DFT-HSE06 run on trigonal tellurium in P3_121, No. 152, (0001) slab, 15.9 Å slab finished: electron work function = 4.60 eV [experimental value: Te (hexagonal, P3121): work function = 4.95 eV]
PW91 run on B31 rhodium germanide, (001) slab, 9.7 Å slab finished: electron work function = 4.37 eV
r2SCAN+SOC run on AgThPO, (100) slab, thickness t ≈ 8 Å (ordered-cell indices), Sn substitution at the outermost Th sites finished: electron work function = 4.95 eV
DFT-r2SCAN run on Al2RhRu in P4/mmm, No. 123, (110) slab, 6.3 Å slab finished: electron work function = 4.75 eV
vdW-DF run on B2NP in R3m, (11-20) surface, 4.3 Å film finished: electron work function = 5.57 eV
DFT-r2SCAN run on CuYAs2 in P4/nmm, No. 129, (100) slab, 5.8 Å slab finished: electron work function = 4.44 eV
DFT-PBEsol run on orthorhombic SnAg3, (100) slab, 9.5 Å slab finished: electron work function = 4.50 eV
DFT-PBEsol run on MnP-type platinum monogermanide in Pnma, No. 62, (010) slab, 7.4 Å slab finished: electron work function = 4.81 eV
DFT-PBE run on hcp cobalt in P6_3/mmc, No. 194, (10-10) slab, 10.8 Å slab finished: electron work function = 4.72 eV [experimental value: Co (P63/mmc): work function = 5 eV (approximate mid-value of reported values)]
DFT (LDA) run on AuPd in P4/nmm, No. 129, (100) slab, 8.6 Å slab finished: electron work function = 5.41 eV
DFT-r2SCAN run on Ni3PdSi4 in P2_1/m, No. 11, (010) slab, 5.1 Å slab finished: electron work function = 4.61 eV
PBE+D4 run on fluorite-type CuAl2, (110) slab, 6.1 Å slab finished: electron work function = 4.53 eV
DFT-PBE run on ZrHfSiGe in Pmn2_1, No. 31, (100) slab, 5.7 Å slab finished: electron work function = 3.73 eV
DFT-PBE run on WMo in Cmmm, (010) surface, 11.2 Å film finished: electron work function = 4.60 eV
PW91 run on fluorite-type platinum dialuminide in Fm-3m, No. 225, (110) slab, 12.6 Å slab finished: electron work function = 4.53 eV
DFT (LDA) run on WAs in I4_1md, No. 109, (110) slab, 5.9 Å slab finished: electron work function = 4.74 eV